DFT results

- initially bare Ag(111), after adsorbing 13.9 O per nm², removal of one surface atom as Ag(g), 0.86 nm² cell: r2SCAN+rVV10 (remark: not checked against measurements; a rebuilt layer, which a real surface needn't reach; an upper bound) minimum removal energy over the sites sampled, any ligands coming from the surface 3.56 eV